Calculated properties

crystal; case; theory; remark; Gibbs energy of reaction at 25 °C [kJ/mol]
reaction H₃PO₄ + Ta(O)(OH)₂(NHTa(O)(OH)₂) → Ta(O)(OH)₂(OP(O)(OH)₂) + Ta(O)(OH)₂(NH₂) in aqueous solution; undissociated molecules at 1 mol/L in pure water, no explicit solvent; DLPNO-CCSD(T)/CBS//B3LYP-D4 plus ωB97M-V/SMD solvation; checked against only a few measurements; -60.8